Calculated properties

* NbSrPS₆ [P312, #149]: DFT-PBEsol calculated band gap 0.00 eV